{"compound": "BP", "space_group": "P63/mmc", "method": "r²SCAN", "density of states within about 0.2 eV of the Fermi energy [states/eV per atom]": 0.249, "Fermi velocity averaged over the Fermi surface [10⁵ m/s]": 11.06, "E − EZB [meV per atom]": 1361}
{"compound": "ordered Hf0.75Zr0.25N", "space_group": "P-6m2", "method": "PBE+SOC", "remark": "doubtful", "density of states within about 0.2 eV of the Fermi energy [states/eV per atom]": 0.271}
{"compound": "MoP", "space_group": "P-6m2", "method": "DFT-LDA", "density of states within about 0.2 eV of the Fermi energy [states/eV per atom]": 0.377, "Fermi velocity averaged over the Fermi surface [10⁵ m/s]": 6.388}
{"compound": "D022 VAl3", "system": "+2% biaxial strain in the (001) plane", "method": "GGA-PBEsol", "remark": "doubtful", "density of states within about 0.2 eV of the Fermi energy [states/eV per atom]": 0.222}
{"compound": "B2 MgTl", "method": "GGA-PBE", "density of states within about 0.2 eV of the Fermi energy [states/eV per atom]": 0.415, "Fermi velocity averaged over the Fermi surface [10⁵ m/s]": 11.99}
{"compound": "beta-SrSi2", "space_group": "I41/amd", "method": "GGA-PBE", "density of states within about 0.2 eV of the Fermi energy [states/eV per atom]": 0.294}
{"compound": "TaHfN", "space_group": "P4/nmm", "method": "GGA-PBEsol", "density of states within about 0.2 eV of the Fermi energy [states/eV per atom]": 0.461, "Voigt–Reuss–Hill shear modulus [GPa]": 84.70, "modulus of elasticity (Hill average) [GPa]": 225.5, "c11 [GPa]": 379.8, "c12 [GPa]": 178.4, "c13 [GPa]": 152.8}
{"compound": "Mo3Ag intermetallic", "space_group": "Pm-3m", "method": "WC", "density of states within about 0.2 eV of the Fermi energy [states/eV per atom]": 0.606, "Fermi velocity averaged over the Fermi surface [10⁵ m/s]": 6.328}
{"compound": "Ti3CN2", "space_group": "P-3m1", "method": "r2SCAN+D3(BJ)", "density of states within about 0.2 eV of the Fermi energy [states/eV per atom]": 0.371}
{"compound": "delta-AuSn", "system": "at 6 GPa", "method": "PBE+D3(BJ)", "density of states within about 0.2 eV of the Fermi energy [states/eV per atom]": 0.318, "Fermi velocity averaged over the Fermi surface [10⁵ m/s]": 11.54}
{"compound": "Sn", "space_group": "P63/mmc", "method": "WC", "density of states within about 0.2 eV of the Fermi energy [states/eV per atom]": 0.049}
{"compound": "cubic Laves phase YAl2", "method": "GGA-PBE", "density of states within about 0.2 eV of the Fermi energy [states/eV per atom]": 0.588}
{"compound": "LiGa3", "space_group": "Pm-3m", "method": "rSCAN", "density of states within about 0.2 eV of the Fermi energy [states/eV per atom]": 0.314, "Fermi velocity averaged over the Fermi surface [10⁵ m/s]": 13.34}
{"compound": "LaAl intermetallic", "space_group": "Cmcm", "method": "GGA-PBEsol", "density of states within about 0.2 eV of the Fermi energy [states/eV per atom]": 1.125, "Fermi velocity averaged over the Fermi surface [10⁵ m/s]": 2.228, "orientationally averaged unscreened plasma frequency [eV]": 2.603, "direction-averaged ρλ [10⁻¹⁶ Ω m²]": 23.54}
{"compound": "WNbCSi", "space_group": "Pmm2", "system": "on the lattice of WMoCSi", "method": "GGA-PBEsol", "density of states within about 0.2 eV of the Fermi energy [states/eV per atom]": 0.587, "Fermi velocity averaged over the Fermi surface [10⁵ m/s]": 3.581, "orientationally averaged unscreened plasma frequency [eV]": 4.683, "direction-averaged ρλ [10⁻¹⁶ Ω m²]": 10.32}
{"compound": "epsilon-ZrH2", "space_group": "I4/mmm", "method": "r²SCAN", "density of states within about 0.2 eV of the Fermi energy [states/eV per atom]": 0.197, "Fermi velocity averaged over the Fermi surface [10⁵ m/s]": 4.562, "orientationally averaged unscreened plasma frequency [eV]": 3.709, "unscreened plasma energy in the basal plane [eV]": 3.680, "intraband plasma energy for polarisation parallel to the c axis [eV]": 3.767, "direction-averaged ρλ [10⁻¹⁶ Ω m²]": 19.89}